Computed values

Within r²SCAN+U, ZnCrSnF6 (space group Cc) is found to have a ΔE_f of -2.52 eV/atom.